Simulation summary

Task: estimate the PBEsol on r2SCAN geometries result for an Mg atom occupying an Mo site in amorphous Mo2C (site-averaged) (remark: not checked against measurements; a learned potential made the glass; only 2 sites gave a value; sites were chosen for an easy hop of the host's atom).
Answer: solute–vacancy binding energy for an adjacent Mo vacancy (positive = attraction) 0.55 eV, vacancy exchange barrier with a neighboring Mo vacancy 0.21 eV and activation energy of the vacancy hop relative to that of Mo itself (difference in barriers minus vacancy binding) -1.48 eV

Task: estimate the r²SCAN result for a near-interface O interstitial at Al2O3 on GaN(0001) (2.2 Å into the GaN from interface 1, the Ga face, (0001), of GaN against Al2O3, bonded to 4 Ga at charge +2, bonded to 3 Ga at charge -2, Fermi level at the VBM of GaN, against O2 molecules) (remark: one site in one model; not converged with the cell's size; not checked against measurements).
Answer: formation energy of the -2 charge state 5.21 eV

Task: estimate the HSE06 on r2SCAN geometries result for an In atom (bonded to 6 O; 3.71 Å from the defect) at interstitial H (charge -1; as H on metal; nearest metals In at 1.8 Å, Ga at 2.3 Å, In at 2.9 Å, In at 2.9 Å and In at 3.7 Å) in amorphous multicomponent oxide with In, Ga and Zn cations in a mole ratio of 10:1:1 (remark: such values missed their lab check, which had only other elements; a learned potential made the glass; usually not the lowest form at this charge).
Answer: ¹¹⁵In quadrupole coupling C_Q (eQV_zz/h) 404 MHz

Q: What does r2SCAN+rVV10 give for the band of the symmetric Si-H stretch of SiH2 bonded to Cl and O (one mode per cell) at the reacting site after the step O-SiMe3* + SiH2Cl2 → O-SiH2Cl* + SiMe3Cl (earlier: SiMe3(NMe2) binds at O-H and loses NMe2 as HNMe2) on OH-terminated α-cristobalite SiO2(101) with 4.9 single Si-OH groups per nm² (cell area 1.6 nm²) (remark: not checked against measurements; the product may have lower forms)?
A: The IR band intensity per simulation cell (electric field along the surface normal) is 20 km/mol.

Task: estimate the r²SCAN result for the Cu–Lu complex (Cu_i–Lu_Hf) in monoclinic HfO2 (in the q = 0 charge state) (remark: such values missed their lab check, which had only other elements).
Answer: ΔEB(Hf 4f) w.r.t. perfect bulk (initial-state approx., 1 atom, 3.2 Å from defect center) -0.02 eV and ΔEB(Hf 4f) w.r.t. perfect bulk (initial-state approx., 1 atom, 3.6 Å from defect center) -0.01 eV

Task: estimate the HSE06//r2SCAN+rVV10 result for the reaction HF(g) → HF(surface, split or whole) on Si(111)-(2×2) with adatoms and rest atoms and 3.9 HF nm⁻² adsorbed on the initially clean surface (1.53 nm² surface cell) (remark: r2SCAN+rVV10 missed its lab check on metals; a rebuilt layer, which a real surface needn't reach).
Answer: mean differential reaction energy over the range from zero to this coverage -2.76 eV and average reaction energy from 2.0 per nm² to this coverage -2.33 eV

Task: estimate the optB88-vdW//rev-vdW-DF2 result for HCHO(ads) → HCO(ads) + H(ads) on Ru(0001) with 1.3 nm⁻² of preadsorbed hexafluoroacetylacetonate (1.59 nm² cell, hfac: hexafluoroacetylacetonate) (remark: the same calculation in rev-vdW-DF2 missed its lab check on clean surfaces' barriers; any barrier to entering the layer is left out).
Answer: saddle-point energy with respect to the gaseous reactant -1.23 eV

Task: estimate the PBE0-D3(BJ)//ωB97X-D3(BJ) result for the gas-phase dissociation Ge(NH2)(dmamp) → Ge(dmamp) + NH2 (dmamp: 1-dimethylamino-2-methyl-2-propoxo) (remark: not checked against measurements).
Answer: BDE at 0 K 3.37 eV

Q: What does HSE give for a near-interface O interstitial at Al2O3 on Al0.25Ga0.75N(0001) (0.5 Å into the Al0.25Ga0.75N from interface 1, the Ga face, (0001), of Al0.25Ga0.75N against Al2O3, bonded to 1 Al + 3 Ga at charge +2, bonded to 1 Al + 2 Ga at charge -2) (remark: one site in one model; the defect moves or rebonds away from this site)?
A: The integrated spin density in charge state +2 is 2 μ_B, the O–Al bond length, the shortest bond of the O atom, in charge state +2 is 1.879 Å, the atomic charge of O in the intrinsic atomic orbital basis, charge state +2 is -0.74 e and the largest Hirshfeld atomic magnetic moment, on N, in charge state +2 is 0.78 μ_B.

Q: What does rev-vdW-DF2 give for the surface reaction of adsorbed TiF4 with adsorbed H, giving adsorbed TiF3 and HF, on Si-terminated C54-TiSi2(111) carrying 17.6 pre-adsorbed H per nm² (surface cell area 1.36 nm²) (remark: this method missed its lab check on clean surfaces' barriers; the surface itself rearranges; the layer has a lower arrangement that the search missed; the barrier may be too high, as the path starts above the reactants' lowest state; the layer rearranges into a higher form than its reference, and a lower one may exist; the search may have missed a lower arrangement of the layer; may include a further rebuilding of the surface; a lower path, on which other bonds change too, may exist; the barrier may be too low, as DFT didn't follow the whole path)?
A: The activation barrier with respect to the separately adsorbed reactants is 2.83 eV.

Task: estimate the r2SCAN+rVV10 result for the band of the antisymmetric Mo-N stretch of N bonded to two C and two Mo (mixed with the skeletal bend at N bonded to two C and two Mo; one mode per cell) at the reacting site before the step NMe2* + H* → HNMe2 (earlier: HNMe2 dissociates at a bond to H) on bare Mo(110) (1.1 nm² cell).
Answer: mean internuclear distance r of the bonds taking part in the stretch 2.198 Å, bond-parallel Cartesian force constant k∥ between the two bonded atoms 5.8 eV/Å² and proportion of the band due to the named motion 41 %

Q: What does HSE06 ΔSCF on r2SCAN geometries give for an O atom (neighbours Ga at 1.92 Å (which has 5 O), Ga at 1.94 Å (3 O), Zn at 2.02 Å (4 O), Zn at 2.08 Å (5 O); 2.94 Å from the defect) at an O vacancy holding two H (charge 0; as two H on metals; the missing O was bonded to 2 Ga and 2 Zn; nearest metals Ga at 2.2 Å, Ga at 2.4 Å, Zn at 2.5 Å, Zn at 2.6 Å and Ga at 3.6 Å) in a-Ga-Zn-O (cation ratio Ga:Zn = 2:1) (remark: not checked against measurements; a learned potential made the glass)?
A: The oxygen 1s core-level binding energy minus its mean value in the film without defects is -0.07 eV.

Task: estimate the ωB97M-V/SMD//B3LYP-D4 result for the aqueous oxidation of the Si-H bond of Si(OH)-H on an edge of a ten-atom cage cut from silicon and capped with H, as on a (100) face (a cluster model of silicon) by H2O2 with F⁻ (3 further explicit waters, etchant at 1 mol/L, its parts already together, an alternative to the lowest path found, multistep oxidation) (remark: this method missed its lab check; probably too high, as this functional overestimates saddles with a long O-O bond).
Answer: effective activation Gibbs energy at 25 °C (maximum rise above the lowest preceding minimum, reactants included) 103.1 kJ/mol

Task: estimate the rev-vdW-DF2 result for CH2CHCH on Al/Rh-terminated RhAl(110) at an initial Al adatom coverage of 11.9 × 10¹⁴ cm⁻² (surface cell area 1.01 nm²).
Answer: shortest C–Al bond length between adsorbate and surface 2.03 Å, length of the longest C-H bond within the adsorbed species 1.11 Å and maximum C-C bond length within the adsorbate 1.49 Å

Q: What does r2SCAN+rVV10 give for the reaction Si-O + CH3OH → Si-OCH3 + H-O of one molecule with one Si-O bond in amorphous Si2N2O (at one 1.64 Å bond picked as typical, with the attacked Si bonded to 1 O and 3 N, and the leaving O to 2 Si at an angle of 128° to the bond, in the product) (remark: a learned potential made the glass; other bonds change too; the attacked bond doesn't fully break)?
A: The distance of the departing oxygen atom from the attacked silicon atom is 1.84 Å, the Si–O distance (attacked atom to the molecule's O) is 1.82 Å, the O–H distance (O from the molecule, H the transferred atom) is 3.08 Å and the leaving O–transferred H separation is 0.97 Å.

Q: What does r²SCAN give for a Ga atom (bonded to 4 O; 2.34 Å from the defect) at interstitial H (charge -1; as a hydroxyl; nearest metals Ga at 2.3 Å, Ga at 2.4 Å, Ga at 2.6 Å, Zn at 2.7 Å and Ga at 3.1 Å) in a-Ga-Zn-O (cation ratio Ga:Zn = 5:1) (remark: such values missed their lab check; a learned potential made the glass; metals trap two of the electrons)?
A: The ⁷¹Ga QCC (C_Q) is 16.9 MHz and the quadrupolar asymmetry parameter ηQ is 0.48.

Q: What does rev-vdW-DF2 give for Al(CH3CH(CH2)CH3)3 adsorbed on Al/Sc-terminated Al3Sc(111) precovered with 10.3 Sc per nm² (surface cell area 2.03 nm²) (remark: the surface itself rearranges)?
A: The shortest Al–Sc bond length between adsorbate and surface is 2.77 Å, the shortest C–Sc bond length between adsorbate and surface is 2.31 Å, the shortest H–Sc bond length between adsorbate and surface is 2.17 Å, the Al–C bond distance in the adsorbate is 2.20 Å and the maximum C-C bond length within the adsorbate is 1.54 Å.

Q: What does r2SCAN with semicore states give for an O atom (bonded to 2 In and 2 Ga at 1.90 to 2.29 Å) in a-In-Ga-O (cation ratio In:Ga = 1:2) (pristine structure from quench run 5) (remark: such values missed their lab check; a learned potential made the glass; the sign means little, as η is near 1)?
A: The electric quadrupole coupling constant C_Q of the O-17 nucleus is 3.18 MHz.

Q: What does r2SCAN+rVV10 give for an Ag(001) top electrode / P4mm PbTiO3(001) / SrO-terminated SrRuO3(001) bottom electrode stack under short-circuit conditions (film of 17 cation planes, TiO2-terminated on both sides, cubic SrRuO3 perovskite and fcc silver adopting the film's in-plane lattice, abrupt single-domain model, polarized away from the top interface, planes counted from the interface P points away from) (remark: not checked against measurements; the top electrode is strained by up to 5.0%)?
A: The average Bader charge of the cations in cation plane 7 is 2.31 e, the average Bader charge of the cations in cation plane 8 is 1.43 e, the average Bader charge of the cations in cation plane 9 is 2.31 e, the average Bader charge of the cations in cation plane 10 is 1.43 e, the average Bader charge of the cations in cation plane 11 is 2.31 e and the average Bader charge of the cations in cation plane 12 is 1.43 e.

Q: What does r2SCAN+rVV10 give for TMCS on bare Ni(100) (molecularly adsorbed at 1.04 per nm²) (remark: at best metastable, as a reacted form is lower in r2SCAN+rVV10)?
A: The sum of the net atomic Bader charges over the adsorbate is 0.00 e, the adsorbate-induced work function change is -1.34 eV and the modulus of the adsorbate's Hirshfeld-projected spin magnetic moment is 0.03 μ_B.

Task: estimate the HSE06 on r2SCAN geometries result for cleavage on the (100) plane of CdTe (F-43m) (with a stepped cut in a cell of 6.55 × 6.55 Å) (remark: not checked against measurements; the clean faces are a reconstruction, which may need heat to form; may depend on the slab's thickness).
Answer: relaxed W_sep (two-surface total, lowest-energy r2SCAN geometry found) 0.651 J/m2

Task: estimate the harmonic transition-state theory on RPBE//rev-vdW-DF2 result for the decomposition Al(C2H5)I* → AlI* + C2H5* on CuAl(001) in its η2 phase (Al/Cu-terminated, axes b < c < a).
Answer: log₁₀ of the forward rate constant kf (s⁻¹) at 200 °C 4.4, log₁₀ of the forward rate constant kf (s⁻¹) at 300 °C 5.7, log₁₀ of the forward rate constant kf (s⁻¹) at 400 °C 6.7 and 300 °C reverse rate constant per site at unit coverages, log10(k/s⁻¹) 5.8

Q: What does r²SCAN give for a Ga atom (bonded to 4 O; 3.90 Å from the defect) at interstitial H (charge -1; as H on metal; nearest metals In at 1.8 Å, In at 2.1 Å, In at 3.1 Å, Ga at 3.3 Å and Ga at 3.3 Å) in a-In-Ga-O (cation ratio In:Ga = 1:1) (remark: not checked against measurements; a learned potential made the glass; usually not the lowest form at this charge; includes a lasting rearrangement of the glass; without the cell's charged background, about 0.2 eV higher per unit of positive charge; with the core hole its sign may differ)?
A: The initial-state Ga 1s core-level binding energy shift relative to the Ga average in the defect-free film is -0.19 eV and the change in the atom's initial-state Ga 1s binding energy on introducing the defect is -0.06 eV.

Q: What does r2SCAN+rVV10 give for the reaction NH3(g) → NH2* + H* (dissociative adsorption; NH2 goes to the B atom and H to the N atom) at two bonded surface atoms (bare B and bare N) on adsorbate-free GaN(10-10) (1.32 nm² surface cell) (remark: not checked against measurements)?
A: The E(product) − E(separated reactants) is -1.25 eV.